crystal; space group; system; functional; anion-site hydrogen adsorption energy ΔE_ads [eV]
V4O7; P-1; (120) surface, on: anion, u: V 3; r2SCAN+U with 3 eV on V; -1.30
V₃BaO₈(001) surface; P2₁/m, #11; on: anion; r2SCAN meta-GGA; -0.35